DFT results

formula  system  method  remark  log10 of the reactive sticking probability at 300 °C, assuming no blocking by the layer
MoO2I2* → MoOI2* + O* on Mo(110) precovered with 10.7 NH/nm²  periodic surface cell of 1.12 square nanometres  harmonic transition-state theory on optB88-vdW//rev-vdW-DF2  the same calculation in rev-vdW-DF2 missed its lab check on clean surfaces' barriers; the saddle has no imaginary mode on a rigid slab; the layer rearranges into a higher form than its reference, and a lower one may exist; may be too fast, as any rise to the separated fragments isn't counted  0.0
decomposition of *Ru(CH2CHCHCH2)(CO)3 to *Ru(CH2CHCHCH2)(CO)2 and *CO on CH2CHCHCH2-modified Ru(0001) (CH2CHCHCH2 coverage 1.9 nm⁻²)  periodic surface cell of 1.59 square nanometres  harmonic transition-state theory on rev-vdW-DF2  this method missed its lab check on clean surfaces' barriers; may be too fast, as any rise to the separated fragments isn't counted  0.0
the reaction Si2H6* → SiH3SiH2* + H* on Ir(111) precovered with 2.5 Me-amd per nm²  1.61 nm² cell, Me-amd: N,N'-dimethylacetamidinate  harmonic transition-state theory on optB88-vdW//rev-vdW-DF2  the same calculation in rev-vdW-DF2 missed its lab check on clean surfaces' barriers; the saddle is mainly another motion than the bond's breaking; further bonds break past the saddle  -1.7
reaction Rh(C2H4)2(acac)* → Rh(C2H4)2* + acac* on Rh(111) precovered with 10.2 H per nm²  1.57 nm² cell, acac: acetylacetonate  harmonic transition-state theory on optB88-vdW//rev-vdW-DF2  the same calculation in rev-vdW-DF2 missed its lab check on clean surfaces' barriers; any barrier to entering the layer is left out; may be too fast, as any rise to the separated fragments isn't counted  0.0